DFT results

With HSE06 hybrid DFT, we obtain for N on C's site next to a vacancy of C in 3C-SiC (F-43m) (3C polytype, charge 0, spin 1/2, about Cs symmetry, nucleus: Si with 3 C at 1.87 to 1.92 Å and 1 Si at 2.64 Å, with the most spin, mean of 2 alike) (remark: the isotropic part lacks core polarization) a ²⁹Si isotropic hyperfine coupling constant of -223 MHz and a ²⁹Si dipolar hyperfine coupling T (A∥ = a_iso + 2T) of -29.4 MHz.
Calculations on substitutional F on the O site in amorphous Ga-Zn-O (Ga:Zn = 1:1) (where the host O had one 1.80 Å bond to Ga and two bonds to Zn of 1.85 and 1.96 Å) with HSE06 (relaxed in HSE06) (remark: a learned potential made the glass; not checked against measurements; one site in one model; includes a lasting rearrangement of the glass) yield a ΔE for filling V_O with ½F2 (q = 0 → +1, EF = E_CBM, negative if favorable) of -3.25 eV and a ΔE for filling V_O with ½F2 (q = +2 → +1, EF = E_CBM, negative if favorable) of -4.90 eV.